a single Co adatom on Cu(111) with Zn in a quarter of its top layer
functional: PBEsol
remark: the same calculation in r2SCAN+rVV10 missed its lab check on metal adatoms; the added element's arrangement is assumed
adatom adsorption energy E_ads (gas-phase atom as zero, negative if bound): -3.379 eV